Computed values

1. PdRb<sub>2</sub>TeSe (No. 44): r2SCAN lowest optical phonon at the zone centre (negative if imaginary) 49.36 cm⁻¹, mean electronic relative permittivity 6.141, long-wavelength refractive index (mean over directions) 2.478
2. GaCl<sub>2</sub>I (No. 12): rVV10 volume 33.3 Å³ per atom
3. In2Ga2AlP5 (I-4m2): r²SCAN+rVV10 (remark: doubtful) electron effective mass 0.33 electron masses
4. ZrTa<sub>2</sub>Si<sub>3</sub>C<sub>6</sub> (No. 156): r²SCAN-L volume 12.6 Å³ per atom
5. SiN<sub>3</sub>Cl (No. 11): PBE0 calculated band gap 3.59 eV
6. H<sub>8</sub>PNF<sub>2</sub> (No. 216): G0W0+BSE binding energy of the lowest direct exciton 1.318 eV, energy of the lowest bright exciton 7.234 eV, refractive index at 589 nm with excitons 1.701
7. wurtzite ZnS (P63mc), +0.75% uniaxial strain along [1-100]: PET-OMat-S (machine-learned potential) mean lattice thermal conductivity at 300 K 31.25 W/(m K), lattice thermal conductivity across the c axis at 300 K 31.36 W/(m K), lattice thermal conductivity along the c axis at 300 K 31.05 W/(m K), mean lattice thermal conductivity at 300 K with a single isotope of each element 34.12 W/(m K); vs experimental value: unstrained ZnS (cubic, F-43m): thermal conductivity = 0.27 W/(cm K) (300 K); unstrained ZnS (phase not stated): thermal conductivity = 27 W/(m K) (polycrystal, CVD, multispectral grade); unstrained ZnS (wurtzite, P63mc): thermal conductivity = 27 W/(m K) (in the basal plane)
8. V<sub>2</sub>Ta<sub>4</sub>C<sub>3</sub> (No. 156): PBEsol (remark: without LO-TO splitting) highest zone-center phonon 687 cm⁻¹
9. Sn<sub>2</sub>Ru<sub>2</sub>LaY (No. 99), at the lattice parameters of CaLaRu<sub>2</sub>Sn<sub>2</sub>: PBEsol density of states within about 0.2 eV of the Fermi level 0.738 states/eV per atom, Drude plasma energy (mean over directions) 2.659 eV, Drude plasma energy (in the basal plane) 2.768 eV, Drude plasma energy (along c) 2.429 eV, resistivity times mean free path, ρλ (mean over directions) 21.45 10⁻¹⁶ Ω m², resistivity times mean free path, ρλ (in the basal plane) 19.05 10⁻¹⁶ Ω m²
10. Ba2SnF8 (C2/m): r2SCAN highest zone-centre vibration of the computed cell 595.1 cm⁻¹
11. Au (Fm-3m): SCAN calculated band gap 0.00 eV; vs experimental value: band gap = 0 eV (a metal, no gap)
12. ordered Hg<sub>0.25</sub>Mg<sub>0.75</sub>Te<sub>0.25</sub>Se<sub>0.75</sub> (No. 38): TM hole mass (harmonic mean over directions) 0.297 m_e, energy of mixing from HgMg3Te4 and HgMg3Se4 in the Amm2 structure -2.249 meV/atom